DFT results

formula & symmetry & case & functional & remark & result & experiment \\
\hline
InSbS4 & Cmmm & - & PBEsol & - & lattice constant a 8.344 Å; lattice constant b 8.764 Å; lattice constant c 3.840 Å; density 4.315 g/cm³; mean distance to the nearest neighbour 2.532 Å; shortest distance from S to its first shell of neighbours 2.523 Å & - \\
Sc4YN5 & R-3m & - & SCAN & doubtful: it includes the strain energy of another functional's geometry & formation energy -2.15 eV per atom & - \\
zinc-blende copper(I) chloride & F-43m & initialized as B3 (zinc blende) & PBEsol & - & density 4.443 g/cm³; mean distance to the nearest neighbour 2.291 Å; lattice constant a 5.290 Å; shortest distance from Cu to another atom 2.291 Å & density 4.136 g/cm³ (nantokite, 298 K), a = 5.406 Å (γ, cubic, 298 K) \\
Bi3SbTe6 & R-3m & - & PBE0@PBE & - & theoretical band gap 0.93 eV & - \\
TiO2 & P42/mnm & on the lattice of HfO2 & rSCAN & - & theoretical smallest direct gap 1.863 eV & unstrained TiO2 (rutile, P42/mnm): smallest direct gap 3.2 eV \\
Al-Au compound Al2Au & I4/mcm & - & LDA & - & density of states within about 0.4 eV of the Fermi level 0.341 states/eV per atom & - \\
yttrium indium nitride Y2InN3 & P-3m1 & - & PET-MAD-S 1.6 (machine-learned potential) & - & volume 14.0 Å³ per atom & - \\
cobalt tantalate (CoTa2O6) & P4_2/mnm & - & PBEsol & - & largest spin moment on one atom 2.548 μB & - \\